Calculated properties

| Formula | Symmetry | Theory | Result |
|---|---|---|---|
| AmS₂Cl₂ | C2/m | r²SCAN+rVV10 | convex hull distance ΔE_hull 124 meV per atom; E_coh per atom 3.80 eV per atom; density ρ 4.71 g/cm^3; formation energy with SOC -1.543 eV per atom |
| RbTiSeS2 | P-1 | r²SCAN with spin–orbit coupling | VB spin splitting 0.00 meV; linear spin-splitting coefficient for holes 0.00 eV Å; spin-orbit-induced spin splitting in the conduction band 0.00 meV; spin-splitting coefficient α for conduction electrons 0.00 eV Å |